Formula & Space group & Case & Theory & Remark & Result \\
\hline
manganese zinc nitride Mn$_{4}$ZnN$_{3}$ & P6$_{3}$/mmc & cadmium on the zinc site, 25% Cd-doped & LDA & - & density of states within about 0.4 eV of the Fermi level 0.755 states/eV per atom; spin polarisation near the Fermi level -2.88 %; net spin moment of the cell 42.22 μB; largest spin moment on one atom 2.738 μB \\
intermetallic Co$_{2}$NiCuAl$_{4}$ & Amm2 & indium on the aluminum site (site 1 of 2), substitution level 1/16 & r2SCAN & - & density of states within about 0.4 eV of the Fermi level 0.473 states/eV per atom \\
intermetallic V$_{3}$Al & Pm-3n & cobalt on the aluminum site, substitution level 1/8 & r2SCAN & - & density of states within about 0.4 eV of the Fermi level 1.189 states/eV per atom; spin polarisation near the Fermi level -9.45 %; net spin moment of the cell 9.281 μB; largest spin moment on one atom 0.903 μB \\
Hf$_{5}$Nb$_{3}$CN$_{7}$ & Pm & neutral carbon self-interstitial, supercell size: 32 atoms & r2SCAN+SOC & - & density of states within about 0.4 eV of the Fermi level 0.314 states/eV per atom \\
intermetallic NbPt$_{9}$Ga$_{2}$ & P4/mmm & - & HSE06 & - & density of states within about 0.4 eV of the Fermi level 0.335 states/eV per atom \\
Ti2OF5 & Imm2 & - & HISS & doubtful: the cells may differ in a second way, such as a distortion that only some of them made, so their differences needn't come from the stated change & density of states within about 0.4 eV of the Fermi level 0.170 states/eV per atom; largest spin moment on one atom 0.380 μB \\
scandium platinum germanide ScPtGe & Pnma & zinc on the platinum site, substitution level 1/8 & PBEsol & - & density of states within about 0.4 eV of the Fermi level 0.449 states/eV per atom \\
CoSn$_{2}$ (cobalt distannide) & I4/mcm & - & HISS & - & density of states within about 0.4 eV of the Fermi level 0.282 states/eV per atom \\
intermetallic IrIn$_{2}$ & I4/mcm & - & mBEEF & - & density of states within about 0.4 eV of the Fermi level 0.491 states/eV per atom \\
Cu$_{2}$CdSnSeTe$_{3}$ & Cm & mercury on the copper site, substitution level 1/8 & PBEsol & - & density of states within about 0.4 eV of the Fermi level 0.219 states/eV per atom \\
intermetallic CaCuSn & Pnma & neutral calcium self-interstitial, supercell size: 24 atoms & HSE06 & - & density of states within about 0.4 eV of the Fermi level 0.359 states/eV per atom \\
intermetallic Sr$_{2}$CaZn$_{9}$ & C2/m & neutral strontium-site vacancy, supercell size: 36 atoms & TASK & - & density of states within about 0.4 eV of the Fermi level 0.398 states/eV per atom \\
barium strontium tantalum oxide Ba$_{2}$SrTaO$_{6}$ & P2$_{1}$/c & - & HSEsol & - & density of states within about 0.4 eV of the Fermi level 0.577 states/eV per atom \\
β1-Cu3Al & Fm-3m & Li substituting for Cu (next to 4 Al and 4 Cu), 16.7% Li & HSE06 & - & density of states within about 0.4 eV of the Fermi level 0.224 states/eV per atom \\
intermetallic MnPd$_{3}$Ga$_{2}$ & P4/mmm & neutral antisite manganese on the gallium sublattice, supercell size: 24 atoms & PBEsol & - & density of states within about 0.4 eV of the Fermi level 0.476 states/eV per atom; spin polarisation near the Fermi level -21.09 %; net spin moment of the cell 21.13 μB; largest spin moment on one atom 3.933 μB \\
Ba3Ta4O12 & Im-3m & - & rMS-RPBEl & - & density of states within about 0.4 eV of the Fermi level 0.175 states/eV per atom \\